Calculated properties

H-covered Si(001)-2×1 with unrebonded SB steps, reaction SiHCl3(g) + H* → SiHCl2* + HCl(g) (exchange with a surface group; the two bonds swap partners) at a surface Si atom at a step's edge, 4.73 nm² cell by transition-state theory on ωB97M-V//r²SCAN+rVV10 (remark: not checked against measurements) -> log10 of the rate in s⁻¹ per unoccupied site for gas-phase reactant at 1 Torr crossing the barrier at 400 °C -15.3, log10 of the rate in s⁻¹ per unoccupied site for gas-phase reactant at 1 Torr crossing the barrier at 600 °C -11.3, log10 of the rate in s⁻¹ per unoccupied site for gas-phase reactant at 1 Torr crossing the barrier at 800 °C -8.7, log10 of the rate in s⁻¹ per unoccupied site for gas-phase reactant at 1 Torr crossing the barrier at 1000 °C -6.9, lg(k/s⁻¹), adsorbed state → TS, at 400 °C -6.8, lg(k/s⁻¹), adsorbed state → TS, at 600 °C -2.3
α-cristobalite SiO2(101) with 4.9 single silanols per nm², etch step (*O)2SiF2 + FNO(g) → (*O)SiF3 + *ONO (FNO breaking the Si-O back bond; once the site has reacted with 1 HF), 1.63 nm² cell by transition-state theory on rev-vdW-DF2//r²SCAN+rVV10 (remark: r2SCAN+rVV10 missed its lab check on barriers; a lower path may exist) -> log10 of the forward rate per vacant site (s⁻¹) from the gas at a reactant partial pressure of 1 Torr and 25 °C -2.9, log10 of the forward rate per vacant site (s⁻¹) from the gas at a reactant partial pressure of 1 Torr and 250 °C -1.2, log10 of the forward rate per vacant site (s⁻¹) from the gas at a reactant partial pressure of 1 Torr and 600 °C 0.0, log₁₀[k(25 °C)/s⁻¹] for reaction from the adsorbed complex 0.4, log₁₀[k(250 °C)/s⁻¹] for reaction from the adsorbed complex 5.2, log₁₀[k(600 °C)/s⁻¹] for reaction from the adsorbed complex 7.7